DFT results

N interstitial in the (011) twin boundary of TiSi2 with the C54 structure, 1.13 nm² of boundary area per solute atom, cell axes in order of increasing length a, b, c by DFT (PBEsol) (remark: not checked against measurements; the fracture surfaces are metastable) → ΔW_sep per solute atom (Rice-Wang), as-cleaved solute site, negative for embrittlement -1.44 eV
a-InGaZnO4 with interstitial O, q = -1, d(O–Ga) = 2.03 Å, d(O–In) = 2.21, 2.54 Å by r2SCAN meta-GGA (remark: a learned potential made the glass) → AIM charge q(O) of that atom -0.88 e